Calculated properties

| compound | space group | case | method | remark | result |
|---|---|---|---|---|---|
| ordered Nb3In0.25Al0.75 | Pmmm, #47 | -0.75% uniaxial strain along [010] | r²SCAN | - | density of states within about 0.4 eV of the Fermi level 1.138 states/eV per atom; energy relative to the unstrained cell 0.720 meV/atom; uniaxial stress, positive in tension -1.265 GPa |
| NpH3 | P-3m1, #164 | +3.6% biaxial strain in the (0001) plane, other dimensions held | GAM | doubtful: the average over energy may be far from the value at the Fermi level itself, and can even change the other way | density of states within about 0.4 eV of the Fermi level 0.975 states/eV per atom |